Computed values

| Formula | Space group | System | Theory | Remark | Result |
|---|---|---|---|---|---|
| AlBi3O6 | Cmc21 | - | r2SCANh | - | calculated Eg^dir 4.11 eV; calculated Eg^SOC 3.22 eV; mass density 8.22 g cm⁻³; decomposition energy ΔEd (compound minus competing phases) 95 meV atom⁻¹ |
| Al2CTe | I-42d | - | r2SCAN+rVV10 | - | volume per atom 18.6 Å3/atom |
| ScYSe2 | R3m | - | DFT-r2SCAN | - | magnetization M 0.00 Bohr magnetons per atom |
| GaAlS3 | P31c | - | r2SCAN+rVV10 | - | energy barrier for interlayer sliding 0.26 meV/Å^2 |
| Sm5Sr16K3SbAsS22 | P1 | neutral vacant S site | r2SCAN+rVV10 | 4f moments left out | ΔM_tot per vacancy 0.94 μ_B |
| HgCdSi2As4 | Pc | - | DFT-r2SCAN | - | Eb (hydrogenic donor) 2.9 meV; aB* of a hydrogen-like donor 148.7 Å; ε_static (point-charge screening) 16.5 |
| CuNi3Mg2(0001) | R-3m | no spin | DFT-r2SCAN | - | work function 3.52 eV |
| ZrCaS3 | R-3 | - | r2SCAN+rVV10 | - | calculated Eg^dir 2.47 eV |
| Sn2ZrO6 | P-31m | - | DFT-HSE06 | - | calculated band-gap energy 5.02 eV |
| Mg12SbTe10I | Pmm2 | - | r2SCAN+rVV10 | - | ΔEf -0.97 eV/atom |
| pyrite-type RhSe2 | - | - | r2SCAN+rVV10 | - | ΔEf -0.48 eV/atom |
| In14MnGeTe8Se16 | P1 | - | r2SCAN+rVV10 | the magnetic order is undecided | magnetization M 0.12 Bohr magnetons per atom |